Compound & Case & Functional & Remark & Result \\
\hline
As dangling bond with one As, one Ga and one In back-bond near the Al$_{2}$O$_{3}$/As-terminated In$_{0.5}$Ga$_{0.5}$As(001) interface & 1.3 Å into the In0.5Ga0.5As from interface 1, the upper As-terminated (001) face of In0.5Ga0.5As against Al2O3, total charge 0, reaction: As-H + NH3 → As-NH2 + H2 & r2SCAN + harmonic transition-state theory & one path at one site in one model; may include a change elsewhere in the stack; only H's modes are counted, with one too many at the saddle; no tunnelling; not checked against measurements & k$_{H}$/k$_{D}$ for the forward reaction at 125 °C 1.6; k$_{H}$/k$_{D}$ for the forward reaction at 400 °C 1.3; KIE (k$_{H}$/k$_{D}$) of the reverse reaction at 125 °C 0.7; KIE (k$_{H}$/k$_{D}$) of the reverse reaction at 400 °C 1.0 \\
a regular Si-N bond near the interface of Si3N4 on the polar faces of Al0.25Ga0.75N & 1.1 Å into the amorphous Si3N4 from interface 2, the N face, (000-1), of Al0.25Ga0.75N against Si3N4, total charge 0, reaction: Si-N + HF → Si-F + H-N & r2SCAN + harmonic transition-state theory & one path at one site in one model; the bonds that change differ from those named; may include a change elsewhere in the stack; only H's modes are counted, with one too many at the saddle; no tunnelling; not checked against measurements & k$_{H}$/k$_{D}$ for the forward reaction at 125 °C 1.2; k$_{H}$/k$_{D}$ for the forward reaction at 400 °C 1.1; KIE (k$_{H}$/k$_{D}$) of the reverse reaction at 125 °C 1.7; KIE (k$_{H}$/k$_{D}$) of the reverse reaction at 400 °C 1.3 \\
near-interface Si dangling bond with three C back-bonds at nitrided SiO$_{2}$ on polar-face 4H-SiC & 0.7 Å into the 4H-SiC from interface 1, the Si face, (0001), of 4H-SiC against nitrided SiO2, total charge 0, reaction: Si-H + HCl → Si-Cl + H2 & r2SCAN + harmonic transition-state theory & one path at one site in one model; only H's modes are counted; no tunnelling; not checked against measurements & k$_{H}$/k$_{D}$ for the forward reaction at 125 °C 2.7; k$_{H}$/k$_{D}$ for the forward reaction at 400 °C 2.0 \\